Computed values

| Crystal | Functional | Remark | Standard reduction potential vs SHE [V] |
|---|---|---|---|
| the aqueous half-reaction [VF2(H2O)4]⁺ + e⁻ ⇌ [VF2(H2O)4] | r²SCAN-D4/SMD//B3LYP-D4 with 12 explicit outer waters | the method's mean absolute error on like measurements is 0.30 V | -0.79 |
| the aqueous half-reaction [VO2Cl2]⁻ + H2O + e⁻ ⇌ [VOCl2(OH)2]²⁻ | LC-ωPBE-D3(BJ)/SMD//B3LYP-D4 with no outer waters and a literature proton hydration energy | the same calculation in ωB97M-V/SMD missed its lab check; the method's mean absolute error on like measurements is 0.44 V | 0.14 |